formula & symmetry & method & result \\
\hline
monoclinic CrBa$_{2}$S$_{4}$ & P2$_{1}$/m, monoclinic & r²SCAN & volume per atom 27.5 Å³/atom \\
orthorhombic ZnTi$_{2}$B$_{2}$ & Cmmm, orthorhombic & PBE & formation energy from the elements -0.72 eV/atom \\